single Al atom adsorbed on Ru(10-10)
functional: PBEsol
distance to the nearest Ru atom (at its lowest site): 2.54 Å
height above the clean surface's outermost atom (at its lowest site): 1.44 Å
Bader charge (at its lowest site): 1.13 e
magnitude of its Hirshfeld spin moment (at its lowest site): 0.00 μB